Tc4As3 (Pnma) was studied in r²SCAN, where its shear modulus equals 72 GPa and its Young's modulus equals 191 GPa.
Within r²SCAN, Nb3V2Mn7 (R3m) is found to have a net magnetic moment of 0.90 μB/atom.